Simulation summary

CaAu5 [F-43m] by r²SCAN → computed bandgap energy 0.00 eV; vs lab value: band gap = 0 eV (AuBe5 type, a metal, no gap)
lanthanum gadolinium oxide [Pna2_1] by HSE06, on the structure from r²SCAN → electronic part of the relative permittivity (ε_el) 4.07